Computed values

[DFT (PBEsol)] hydroxylated α-cristobalite SiO₂(101) (single silanols, 4.9 OH/nm²), band of the O-H stretch of weakly hydrogen-bonded OH bonded to Si (the lower in wavenumber of 2 such; one mode per cell) at the reacting site before the step O-H* + Si(nPr)Cl3 → O-Si(nPr)Cl2* + HCl, simulation cell of 1.6 nm² (remark: not checked against measurements): IIR per cell (E ⊥ surface) = 15 km/mol